Computed values

| crystal | case | functional | remark | result |
|---|---|---|---|---|
| baddeleyite-type hafnium(IV) oxide | interstitial N | DD-RSH-CAM | - | r_min(N–O), charge state q = +3 1.23 Å; r_min(N–O), charge state q = +2 1.34 Å; r_min(N–O), charge state q = +1 1.41 Å; r_min(N–O), charge state q = 0 1.39 Å; r_min(N–O), charge state q = -1 1.48 Å |
| tetragonal zirconium(IV) oxide | N at the O position | HSE06 | this charge state isn't settled | r_min(N–O), charge state q = +1 1.46 Å; off-center displacement of N (charge state +1) 0.03 Å |
| cubic diindium trioxide | N at the O position | HSE06 | this charge state isn't settled | r_min(N–O), charge state q = +3 1.26 Å; off-center displacement of N (charge state +3) 0.89 Å; r_min(N–O), charge state q = +2 1.39 Å; off-center displacement of N (charge state +2) 0.78 Å; r_min(N–In), charge state q = 0 2.14 Å; off-center displacement of N (charge state 0) 0.14 Å |